| Formula | Case | Method | Remark | Energy of the final state relative to the neutral passivated site alone and NH3 in the gas [eV] |
|---|---|---|---|---|
| a Ge dangling bond (backed by two Ge and one O) near the interface of GeO2 on Ge(001) | 0.9 Å into the Ge from interface 1, total charge 0, reaction: Ge-H + NH3 → Ge-NH2 + H2 | r²SCAN+rVV10 | one path at one site in one model; the bonds that change differ from those named; an end point may not be fully relaxed; may include a change elsewhere in the stack; not checked against measurements | -0.35 |